According to r²SCAN+rVV10, HfI4 adsorbed on a full inhibitor layer of butanal (bound by butanal → C4H7O* + ½ H2; 3.8 per nm²), less one molecule per cell, on bare Ru(0001) (1.57 nm² cell) has a shortest distance from the molecule's I to the surface's Ru of 2.67 Å, a shortest distance from the molecule's Hf to an inhibitor's O of 1.98 Å, a height of the precursor's Hf above the undisturbed layer's top heavy atom of -0.3 Å and a net Bader charge of the adsorbed molecule of 0.25 e.